First-principles data

- CuInP2S6 monolayer (CuInP2S6-type), coherent single-domain switching under -1% biaxial strain, lattice vectors fixed: DFT (LDA) (remark: not checked against measurements) switching barrier 185.82 meV per 10-atom cell